formula  space group  system  method  remark  result
Zn3Se2Te  C222  In substituting for Zn (next to 3 Se and 1 Te), 1 in 12  r2SCAN+rVV10  doubtful: it includes the strain energy of another functional's geometry  substitutional energy 1.41 eV
TaPdNiTe₃ (tantalum palladium nickel telluride)  -  neutral V_Te defect (next to 3 Pd and 1 Ta) in a sheet, vs. pure elements, 36 atoms/cell  r²SCAN  doubtful: it includes the strain energy of another functional's geometry  formation enthalpy 1.82 eV
IrGeSe  P2₁, No. 4  -  SCAN  -  calculated minimum direct band gap 0.948 eV
CsNa₂H₂F  Immm, No. 71  -  PET-MAD-S 1.6 (machine-learned potential)  doubtful: it relaxed to a cell whose proportions differ from the given one's by over 8%  heat of formation -1.15 eV/atom